Simulation summary

Formula  Symmetry  System  Theory  Remark  E_f [eV]
TiHfCN  I-4m2, tetragonal  neutral point defect V_N (next to 4 Hf and 2 Ti), 32-atom cell, from the pure elements  MACE-MPA-0 (machine-learned potential)  -  3.95
ordered Ta₀.₅Nb₀.₅C  P3, trigonal  neutral point defect V_Ta (site 2 of 3), 36-atom cell, from the pure elements  r²SCAN  -  6.60
NaGe₃P₃  Pmc2₁, orthorhombic  neutral point defect V_Ge (next to 1 Ge and 3 P), 28-atom cell, from the pure elements  PBE  doubtful: the cell, or its vacuum, may be too small for this result  1.92
Al₂S₃  Cc, monoclinic  neutral point defect Cuᵢ, 30-atom cell, S-rich  PBEsol  doubtful: it includes the strain energy of another functional's geometry  1.79